GeAsSe (Pnna, no. 52); AMSET without the carriers' screening of phonons (r2SCAN's bands fitted to HSE06's, with spin-orbit coupling); ratio of POP to total scattering rate for holes in the pristine crystal at T = 600 K 82 %; AMSET p-type PF_best/PF_worst at 600 K and the optimal doping for the best axis 2.1; AMSET best-axis power factor S²σ at optimal hole doping at 600 K 10.4 μW/(cm K²); AMSET electrical conductivity at 600 K for a hole concentration of 10¹⁹ cm⁻³ 4 S/cm; μp from AMSET at 600 K and 10¹⁹ holes/cm³ 3 cm² V⁻¹ s⁻¹
CsNdNb2O7 (Pmc21); HSE06; κ_lat (a axis, 300 K, HSE06 BTE) 0.83 W/(m K); b-axis lattice thermal conductivity at 300 K (HSE06, phonon BTE) 2.96 W/(m K); component of the lattice thermal conductivity tensor along c at 300 K (DFT-HSE06, BTE) 3.25 W/(m K); Λ50 at 300 K (phonon BTE, HSE06) 7.8 nm; direction-averaged LTC in the isotopically pure limit at 300 K (phonon BTE at the HSE06 level) 2.36 W/(m K); fraction of the scattering of heat-carrying phonons arising from four-phonon (4ph) processes in an HSE06 Boltzmann transport calculation at 300 K 13.4 %
LiCa3OsO6 (R-3c); HSE06; calculated Eg (direct) 2.71 eV
mercury cadmium zinc selenide (HgCd2Zn2Se5) (I-4m2, no. 119); HSE06; calculated Eg (direct) 1.23 eV